Simulation summary

crystal & symmetry & functional & average Na-site bond length (7 nearest neighbors) [Å] \\
\hline
Na2SiS3 & C2/m & HSE & 3.134 \\